We ran GGA-PBEsol on a lead dopant on an aluminum site in aluminum antimonide (space group #156) (1 in 18) (remark: doubtful) and found that its net spin moment of the cell is 0.494 μB and its largest spin moment on one atom is 0.037 μB.
When a neutral Si interstitial in Si4Ge3Sn (space group Pm) (under +0.75% of biaxial strain in the (100) plane (on the ordered crystal's own axes), 32-atom cell) is calculated with GGA-PBEsol, the net spin moment of the cell is 0.000 μB and the largest spin moment on one atom is 0.000 μB.
We ran LDA on a neutral vacant silicon site in ordered Sn0.5Si0.5O2 (space group #65) (under +1.5% of biaxial strain in the (010) plane ({110} on the underlying tetragonal axes), 24-atom cell) and found that its net spin moment of the cell is 3.966 μB and its largest spin moment on one atom is 0.529 μB.
When a neutral vacant manganese site in manganese monosulfide (space group #166) (28-atom cell) is calculated with GGA-PBEsol (remark: doubtful: the moment doesn't fit the electron count, so bands are partly filled on this k-mesh), the net spin moment of the cell is 4.159 μB and the largest spin moment on one atom is 3.911 μB.
We ran r²SCAN on a neutral vacant nitrogen site (site 3 of 6) in AlGaB4N6 (space group #156) (48-atom cell) and found that its net spin moment of the cell is 1 μB and its largest spin moment on one atom is 0.127 μB.
When a neutral lithium interstitial defect in MnMgO3 (space group #148) (40-atom cell) is calculated with GGA-PBEsol (remark: doubtful), the net spin moment of the cell is 0.005 μB and the largest spin moment on one atom is 2.645 μB.
We ran mBJ on a neutral In vacancy in InAlO3 (space group R32) (40-atom cell) and found that its net spin moment of the cell is 3 μB and its largest spin moment on one atom is 0.684 μB.
When a neutral vacant cobalt site in HT-lithium cobaltate (28-atom cell) is calculated with WC, the net spin moment of the cell is 3 μB and the largest spin moment on one atom is 0.346 μB.
When a neutral vacant aluminum site (next to 4 As) in Al2Ga3As4Sb (space group #8) (30-atom cell) is calculated with GGA-PBE (remark: doubtful: the moment doesn't fit the electron count, so bands are partly filled on this k-mesh), the net spin moment of the cell is 0.555 μB and the largest spin moment on one atom is 0.093 μB.
When a bismuth dopant on a magnesium site in MgKAs (space group #59) (under -3% of biaxial strain in the (100) plane (on the ordered crystal's own axes), 1 in 8) is calculated with GGA-PBE (remark: doubtful: the moment doesn't fit the electron count, so bands are partly filled on this k-mesh), the net spin moment of the cell is 0.837 μB and the largest spin moment on one atom is 0.120 μB.
We ran GGA-PBE on a neutral vacant scandium site (site 2 of 2) in Sc3GaO6 (space group #148) (40-atom cell) and found that its net spin moment of the cell is 3 μB and its largest spin moment on one atom is 0.519 μB.
We ran GGA-PBEsol on a tin dopant on an indium site in Al2InP2As (space group #156) (1 in 4) (remark: doubtful) and found that its net spin moment of the cell is 0.441 μB and its largest spin moment on one atom is 0.064 μB.